gas-phase reaction RuCl2 → RuCl + Cl by PBE0-D3(BJ) (remark: spin-orbit coupling is treated only roughly) -> Ru-Cl bond length to the leaving ligand in the reactant 2.234 angstrom, summed Wiberg-Mayer bond order to the departing ligand 0.81, relaxed force constant of the cleaved bond, before cleavage 242 N/m, sum of Bader atomic charges over the leaving ligand in the reactant -0.53 e, ΔE$_{elec}$ for dissociation into unrelaxed fragments 411 kJ/mol